Computed values

1. Fe₂GeO₅ (P1), element: Fe: PBEsol+U+V average Hubbard interaction ⟨U⟩ by the linear-response (LR) method 6.16 eV, average intersite interaction V with the ligands from linear-response theory 1.02 eV, d character of the VBM (PBEsol+U+V) 13 %
2. MnMgCaN₂ (P3̄m1), element: Mn: PBEsol+U+V average Hubbard interaction ⟨U⟩ by the linear-response (LR) method 6.10 eV, average intersite interaction V with the ligands from linear-response theory 0.70 eV, d character of the VBM (PBEsol+U+V) 24 %